Calculated properties

Formula, Space group, Method, Result
ErIrSb, F-43m, r2SCAN+rVV10, ΔHf -0.95 eV atom⁻¹
Er2RhPtH, P4/mmm, r2SCAN meta-GGA, atomic volume 16.5 Å^3/atom
Mg2TaB4, P6/mmm, r2SCAN meta-GGA, ρ_calc 5.72 g/cm³; cohesive energy per atom 5.52 eV atom⁻¹; D(EF) 0.285 per eV per atom
Li2BeC, Cmcm, r2SCAN meta-GGA, atomic volume 9.6 Å^3/atom
B5PSe2S2, P3m1, r2SCAN meta-GGA, ρ_calc 3.43 g/cm³; signed distance to the hull of all other phases (positive above) 52 meV/atom; cohesive energy per atom 4.85 eV atom⁻¹
Ba2MgMoO6, Fm-3m, r2SCAN meta-GGA, upper limit of the electrochemical stability window vs. Mg 3.04 V; reduction limit V_red (vs. Mg) 0.98 V; specific capacity for magnesium removal in the first oxidation step 109 mAh/g; first-step Mg uptake capacity 328 mAh/g; width of the electrochemical stability window vs. Mg 2.06 V
FeSbO4, Cmmm, r2SCAN meta-GGA, atomic volume 11.1 Å^3/atom
Cs2Mn2VS4, Ibam, r2SCAN+rVV10, ρ_calc 4.02 g/cm³; signed distance to the hull of all other phases (positive above) 68 meV/atom; cohesive energy per atom 4.14 eV atom⁻¹
zinc-blende AlP, -, HSEsol, net spin moment 0.00 μB/atom
TlCoCl3, R-3c, r2SCAN+U, ρ_calc 5.22 g/cm³; signed distance to the hull of all other phases (positive above) 27 meV/atom
Th3As4, I-43d, r2SCAN+U, ρ_calc 9.37 g/cm³
BaThO3, I4/mcm, HSE06 hybrid DFT, calculated band-gap energy 5.07 eV